Simulation summary

r2SCAN+rVV10 gives SiH3(NEt2) adsorbed on bare monoclinic ZrO2(-111) (molecular adsorbate, areal density 0.75 nm⁻²) a shortest N-Zr bond length between adsorbate and surface of 2.56 Å, a shortest H-Zr bond length between adsorbate and surface of 2.08 Å, a shortest Si-O bond length between adsorbate and surface of 1.68 Å, a maximum adsorption-induced Si–H bond length change of 0.226 Å, a maximum adsorption-induced Si–N bond length change of 0.152 Å and a maximum adsorption-induced C–N bond length change of 0.033 Å.